Crystal; Case; Method; Remark; Electron energy at the peak of the ionization cross section [eV]
gaseous ICl2; name: iodine dichloride; binary-encounter-Bethe (BEB) theory on G0W0 levels//ωB97X-D3(BJ); not checked against measurements; 63
gaseous CaO; name: calcium monoxide; binary-encounter-Bethe (BEB) theory on G0W0 levels//ωB97X-D3(BJ); not checked against measurements; 53
gaseous Si(OMe)3(dmae); name: (2-dimethylaminoethoxy)trimethoxysilane; binary-encounter-Bethe (BEB) theory on Hartree-Fock orbitals with an ωB97M-V threshold; not checked against measurements; 84
gaseous AlEt3; name: triethylaluminium; binary-encounter-Bethe (BEB) theory on G0W0 levels//ωB97X-D3(BJ); not checked against measurements; 68